First-principles data

diamond cubic Si [Fd-3m], As on Si's site next to interstitial C, charge 0, spin 1/2, about Cs symmetry, nucleus: Si with 4 Si at 2.35 to 2.36 Å, 3.32 Å from the atom with the most spin, mean of 2 alike | DD-PBE0 on HSE06 geometries (remark: sensitive to the k-mesh) | Voronoi spin population of the atom: 0.034 electrons
4H-SiC [P63mc], B on C's site next to interstitial O, 4H polytype, charge +2, spin 1/2, on the quasi-cubic site of C, about Cs symmetry, nucleus: Si with 3 C at 1.84 to 1.86 Å and 1 B at 1.96 Å, 1.96 Å from the atom with the most spin, mean of 2 alike | DD-PBE0 on HSE06 geometries | Voronoi spin population of the atom: 0.087 electrons